Simulation summary

r²SCAN gives Gd2Si2O7 in Pnma a r2SCAN BTE mean free path Λ_50 at 50% thermal conductivity accumulation at 300 K of 58.3 nm and a fractional four-phonon contribution to the inverse lifetime of heat-carrying phonons at 300 K from Boltzmann transport theory at the r2SCAN level of 4.1 %.
r2SCAN+rVV10 predicts that Gd2BiI2 in P-3m1 has a r2SCAN BTE mean free path Λ_50 at 50% thermal conductivity accumulation at 300 K of 41.4 nm and a fractional four-phonon contribution to the inverse lifetime of heat-carrying phonons at 300 K from Boltzmann transport theory at the r2SCAN level of 10.7 %.
r²SCAN gives perovskite CrO3Sc a r2SCAN BTE mean free path Λ_50 at 50% thermal conductivity accumulation at 300 K of 23.6 nm and a fractional four-phonon contribution to the inverse lifetime of heat-carrying phonons at 300 K from Boltzmann transport theory at the r2SCAN level of 13.7 %.
r2SCAN+rVV10 predicts that AgCuSnTe4Zn in I-4 has a r2SCAN BTE mean free path Λ_50 at 50% thermal conductivity accumulation at 300 K of 99.5 nm and a fractional four-phonon contribution to the inverse lifetime of heat-carrying phonons at 300 K from Boltzmann transport theory at the r2SCAN level of 22.9 %.